formula & space group & system & functional & result \\
\hline
Bi$_2$GaIn$_6$ & - & (001)-oriented slab, about 8 Å thick (on the ordered crystal's own axes) & BLYP & electron work function 3.33 eV \\
NaPSe3 & C2/m & - & DFT-PBEsol & average volume per atom 24.9 Å^3/atom \\